Calculated properties

DFT-r2SCAN predicts that the (213) surface of Rh2TaGa [I4/mmm] has a surface energy of 2.27 J/m².
DFT-r2SCAN gives Cd2MnO6Sn(0001) [R3] a surface energy of 0.73 J/m².
DFT-r2SCAN gives ordered ScIn0.5Al0.5(100) [Fm-3m] a surface energy of 1.42 J/m².
DFT-r2SCAN predicts that HfSc(10-11) [P-6m2] has a surface energy of 1.57 J/m².
r²SCAN+rVV10 gives RbScTe3Zn(130) [Cmcm] a surface energy of 0.38 J/m².
r²SCAN+rVV10 predicts that the (001) surface of CsSn2Bi2 [I4/mmm] has a surface energy of 0.26 J/m².
DFT-r2SCAN predicts that Mn3P6Pd20(311) [Fm-3m] has a surface energy of 1.46 J/m².
DFT-r2SCAN predicts that ε-Au3In(021) (remark: perhaps lowered by a distortion) has a surface energy of 0.60 J/m².
DFT-r2SCAN gives half-Heusler CoNbSn(210) (no spin) a surface energy of 2.47 J/m².
DFT-r2SCAN predicts that EuIr2Si2(104) [I4/mmm] has a surface energy of 1.67 J/m².
DFT-r2SCAN gives AlCTi2 MAX phase(10-11) a surface energy of 2.26 J/m².
DFT-r2SCAN gives the (001) surface of Ba5GeBr4 [I4/m] a surface energy of 0.29 J/m².